Simulation summary

With DFT (r2SCAN), we obtain for InNbO₃ in #29 a ΔEf of -2.33 eV/atom. Calculations on Cr3Mn3In2 in P4/mmm with DFT (r2SCAN) yield a ΔEf of 0.01 eV/atom.